DFT results

V3Al (space group Cmcm) was studied in vdW-DF-cx (remark: doubtful: it includes the strain energy of another functional's geometry), where its energy relative to the P63/mmc structure equals -94.19 meV/atom.